Calculated properties

r²SCAN run on TaAg₃S₄ (space group P4̄3m) finished: volume = 24 Å³/atom
r²SCAN run on Si: silicon with 2 B and 1 N added, and 2 Si removed, in charge state −1, structure 3111c3 finished: energy from the start = -2.42 eV